First-principles data

Co2PbGe2 in P-3m1 / PBEsol / formation energy 0.1 eV per atom
Al2Co2Ti in I4/mmm, under 4 GPa pressure / HSE06 (remark: doubtful: it relaxed to a cell whose proportions differ from the given one's by over 8%) / lowest optical phonon at the zone centre (negative if imaginary) 174.0 cm⁻¹